{"formula": "ScZn3InO6", "sg": "R3m", "xc": "PBEsol", "ΔHf [eV/atom]": -1.94}
{"formula": "NaBiSTe", "sg": "R3m", "xc": "HSE06", "ΔHf [eV/atom]": -0.68}
{"formula": "Ca2PtN2", "sg": "I4/mmm", "xc": "HSE06", "remark": "doubtful: it includes the strain energy of another functional's geometry", "ΔHf [eV/atom]": -0.57}
{"formula": "ordered Ga0.25Al0.75P0.75As0.25", "sg": "Pmm2", "xc": "PBEsol", "ΔHf [eV/atom]": -0.49}
{"formula": "BSi2Sb", "sg": "I-42d", "xc": "PBEsol", "ΔHf [eV/atom]": 0.13}
{"formula": "ScAu4Zn3", "sg": "P4/mmm", "xc": "r2SCAN", "ΔHf [eV/atom]": -0.41}
{"formula": "BiSbO3", "sg": "Pna21", "xc": "LDA", "remark": "doubtful: it includes the strain energy of another functional's geometry", "ΔHf [eV/atom]": -1.57}
{"formula": "Hf2Ta2CN3", "sg": "Pmmm", "xc": "PBEsol", "ΔHf [eV/atom]": -1.36}
{"formula": "Au2HgSnTe4", "sg": "I-42m", "xc": "PBEsol", "ΔHf [eV/atom]": -0.07}
{"formula": "ordered ZnS0.5Se0.5", "sg": "P63mc", "xc": "PBEsol", "ΔHf [eV/atom]": -0.74}
{"formula": "Mo3TiC2Ge2", "sg": "P3m1", "xc": "vdW-DF2", "ΔHf [eV/atom]": -0.18}
{"formula": "NaAg2Cl3", "sg": "Immm", "xc": "SevenNet-l3i5 (machine-learned potential)", "ΔHf [eV/atom]": -0.87}
{"formula": "Mg3Sc3Pt2", "sg": "P-62m", "xc": "r2SCAN", "ΔHf [eV/atom]": -0.74}
{"formula": "Cd3Mn3Se4Te2", "sg": "P3m1", "xc": "PBEsol", "remark": "not the ground state", "ΔHf [eV/atom]": -0.27}
{"formula": "In4GaAlN6", "sg": "P3m1", "xc": "r2SCAN", "ΔHf [eV/atom]": -0.35}
{"formula": "Nb6AlSn", "sg": "Pm-3", "xc": "PBEsol", "ΔHf [eV/atom]": -0.20}
{"formula": "Cu2TiSe3", "sg": "C2/m", "xc": "r2SCAN", "ΔHf [eV/atom]": -0.77}
{"formula": "NaAgGa2O4", "sg": "R-3m", "case": "superlattice, 1/1 stacking", "xc": "AM05", "ΔHf [eV/atom]": -1.41}
{"formula": "InB4PSb4", "sg": "I-4", "xc": "PBEsol", "ΔHf [eV/atom]": 0.33}
{"formula": "Cs2ZrSe3", "sg": "Cmcm", "xc": "PBEsol", "ΔHf [eV/atom]": -1.39}
{"formula": "CsRb2Cl3", "sg": "P-3m1", "xc": "LDA", "remark": "doubtful: it includes the strain energy of another functional's geometry", "ΔHf [eV/atom]": -2.10}
{"formula": "Cd6TeS4Se", "sg": "Cm", "xc": "HSE06", "ΔHf [eV/atom]": -0.74}
{"formula": "In2AlP2Bi", "sg": "P-3m1", "xc": "r2SCAN", "ΔHf [eV/atom]": -0.12}
{"formula": "PdSiS3", "sg": "C2/m", "xc": "r2SCAN+rVV10", "ΔHf [eV/atom]": -0.69}
{"formula": "IrRhZn4Si2", "sg": "P-6m2", "xc": "vdW-DF-cx", "ΔHf [eV/atom]": -0.41}
{"formula": "Na2SnGeCl6", "sg": "R3", "xc": "PET-MAD-S 1.6 (machine-learned potential)", "ΔHf [eV/atom]": -1.45}
{"formula": "YAg4Ga", "sg": "F-43m", "xc": "SevenNet-l3i5 (machine-learned potential)", "ΔHf [eV/atom]": -0.18}
{"formula": "NiAu4Cu", "sg": "P4/mmm", "xc": "r2SCAN", "ΔHf [eV/atom]": 0.02}
{"formula": "In2C3", "sg": "C2/m", "xc": "LDA", "remark": "doubtful: it includes the strain energy of another functional's geometry", "ΔHf [eV/atom]": 0.92}
{"formula": "InSn", "sg": "Pm-3m", "xc": "r2SCAN", "ΔHf [eV/atom]": 0.14}
{"formula": "AgAuCuVTe4", "sg": "P222", "xc": "r2SCAN", "ΔHf [eV/atom]": -0.24}
{"formula": "TaNiSi", "sg": "P-6m2", "xc": "OFR2", "ΔHf [eV/atom]": -0.51}